Computed values

At the PBEsol+DMFT level, a (110)-oriented tetragonal Co₂Ga₃Ni surface [P4/mmm, #123] (d_slab = 3.9 Å) shows a calculated energy gap of 0.0 eV.
According to HSE12, trigonal AlGe₂Nd [P3̄m1, #164] (remark: doubtful: it relaxed to a cell whose proportions differ from the given one's by over 8%) has a calculated energy gap of 0.0 eV.
At the DFT-r2SCAN level, the (100) surface of CoPt2 [I4/mmm] (5.4 Å film) shows a calculated energy gap of 0.0 eV.
According to DFT-HSE06, a (112̄0)-oriented rhombohedral La₂MgMnO₆ surface [R3̄, #148] (d_slab = 5.5 Å) has a calculated energy gap of 3.0 eV.
At the HISS level, RhPt2Cu2Ni3 [C2/m] shows a calculated energy gap of 0.0 eV.
At the DFT-HSE06 level, hexagonal KSbSr [P6₃/mmc, #194] shows a calculated energy gap of 1.1 eV.
At the DFT-PBEsol level, a (010)-oriented orthorhombic CuFePd₃ surface [Cmcm, #63] (d_slab = 8.9 Å) shows a calculated energy gap of 0.0 eV.
At the DFT-HSE06 level, a (110)-oriented cubic InY₂Zn surface [Fm3̄m, #225] (d_slab = 5.1 Å) shows a calculated energy gap of 0.0 eV.